Crystal & Space group & Case & Functional & Remark & Result \\
\hline
Si2Cl6 adsorbed on Ge(100)-(2×1), with one OH and one H on each dimer, and every OH on the same side of the row & - & coverage 0.78 per nm², intact & HSE06-D3//r²SCAN+rVV10 & not checked against measurements; partly dissociated, with a bond stretched by over 18% & adsorption energy (negative if bound) -0.92 eV \\
amorphous Ta$_{2}$O$_{5}$ with 4.7 OH groups/nm² & - & C atom (in CH3AlCl; bonded to 3 H and Al) of the adsorbed product of the step O-H* + AlMe2Cl → O-AlMeCl* + CH4, adsorption density 0.79 nm⁻² & r²SCAN+rVV10 & one small patch, and a learned potential made the glass; the surface is metastable, as it has a lower form; the product may have lower forms & shortest bond length C-H 1.09 Å; longest bond length C-H 1.10 Å; bond length C-Al 1.96 Å; height above the adsorbate-free surface's top heavy atom 1.7 Å \\
Co at the coincidence interface of Mo(110) with Ru(0001) & - & one solute atom per 1.05 nm², matched at 15:16 surface cells, rotated by 24.7°, Ru strained by 3% and 0.9% & PBEsol & not checked against measurements; an idealized interface, with no sites tried inside the Ru & segregation energy from a substitutional site in bulk Mo (negative if bound) (most stable site) -0.59 eV \\
Co in place of one Ru atom 0.3 Å below the Ru(10-11) surface & - & - & RPBE on rescaled rev-vdW-DF2 geometries & the same calculation in rev-vdW-DF2 missed its lab check on pure metals; reference state: a lower magnetic state may have been missed & segregation energy (from the like site 4.4 Å deep, negative if this site is favored) -0.31 eV \\
orthorhombic-phase Hf$_{0.5}$Zr$_{0.5}$O$_{2}$ with TiN(111) top and bottom electrodes and 5.6 O atoms added per nm² & - & added F atom (bonded to 3 Hf at 2.14 to 2.65 Å and 1 Ti at 2.56 Å; 2.4 Å into the orthorhombic Hf0.5Zr0.5O2 from the electrode's outer plane that the polarization points towards) at interstitial F (2.4 Å into the orthorhombic Hf0.5Zr0.5O2 from the electrode's outer plane that the polarization points towards) in a stack & LAK ΔSCF on r²SCAN geometries & atoms' shifts narrowly missed their lab check; one small model of the interface; the oxide has a head-to-head domain wall; the oxide's binding energies are probably too high & core-level F 1s binding energy (from the Fermi level, calibrated to one measured line) 686.17 eV \\
Ag monomer on Ag(110) & - & - & r²SCAN+rVV10 & this method missed its lab check on metal adatoms & adsorption energy from the free atom (negative if bound) -2.900 eV \\
the reaction CH2* + O* → CH* + OH* on Ir(100) & - & - & harmonic transition-state theory on r²SCAN+rVV10//rev-vdW-DF2 & the same calculation in rev-vdW-DF2 missed its lab check on barriers & log10 of the backward rate constant in s⁻¹ (300 °C, per site at unit coverages) 0.4 \\
cubic BAs & F-43m & Bi on B's site, net spin 0 μB at charge +2 and 1 μB at charge +1 & HISS & this method missed its lab check & transition level above valence band (+2/+1) 0.92 eV; transition level below conduction band (+2/+1) 1.23 eV \\
GaSb (F-43m) with Tl replacing 3.12% of the Ga atoms (5.5×10²⁰ cm⁻³) & - & periodically arranged neutral impurities, cell dimensions from r2SCAN+rVV10 for the undoped crystal, no spin-orbit interaction & LAK on r²SCAN geometries & the same calculation in HSE06 missed its lab check & calculated change in the band gap on doping (between the host-like band edges) -0.036 eV \\
silanol-terminated SiO$_{2}$ (α-cristobalite, (101) face) with 4.9 single ≡Si–OH sites per nm² & - & Te atom (in C3H9ClSbSiTe; bonded to Si and Sb) of the adsorbed product of the step O-SbCl2* + Te(SiMe3)2 → O-SbCl(Te(SiMe3))* + SiMe3Cl (earlier: SbCl3 binds at O-H and loses Cl as HCl), adsorption density 0.61 nm⁻² & r²SCAN ΔSCF on r²SCAN+rVV10 geometries & not checked against measurements; the product may have lower forms; less sure, as electrons probably drifted into a level that the hole pulls down & core-level Te 3d5/2 binding-energy shift (relative to Te bonded to 2 Si in gaseous Te(SiMe3)2) 0.03 eV; final-state (screening) part of the Te 3d5/2 shift (relative to Te bonded to 2 Si in gaseous Te(SiMe3)2) -0.86 eV \\
thermal ALD of Ni on Ni(111) using Ni(Me-amd)2 followed by O$_{2}$ and then H$_{2}$ & - & doses: 10 Pa for 2 s then 100 Pa for 10 s then 100 Pa for 10 s, with 5 s purges, Me-amd: N,N'-dimethylacetamidinate & a mean-field microkinetic model on optB88-vdW//rev-vdW-DF2 (worse than guessing on published processes) & this model missed its lab check; the model has no sink for the precursor's carbon, so any that stays limits growth; no growth of Ni, with solid C favoured; that may be false, as this functional puts deposition too far uphill & net Ni growth per cycle (100 °C) 0.092 atoms/nm² \\
columbium & Im$\bar{3}$m, #229 & free-standing 2.05 nm diameter [100] nanowire, 60-atom repeat unit, axial transport at 300 K & PBEsol on rescaled r²SCAN geometries & not checked against measurements; the k-mesh may miscount a channel & ballistic conductance 49.2 G₀; ballistic conductance per cross-sectional area 1.18 ×10¹⁵ S/m²; ratio to the bulk's ballistic conductance per area 0.596; ratio to the bulk's conductivity (at the same constant relaxation time) 0.441 \\